Computed values

CePb2Rb3S6 (space group No. 12) by r2SCAN+rVV10 -> reflectivity (450 nm) 20 %, reflectivity (550 nm) 19 %, reflectivity (633 nm) 22 %, reflectivity (650 nm) 21 %
Fe2CaBa3O9 (space group No. 194) by r2SCAN+U -> average Bader volume per Ba atom 22.5 Å³, average Bader volume per Ca atom 10.5 Å³, average Bader volume per Fe atom 6.2 Å³, average Bader volume per O atom 12.9 Å³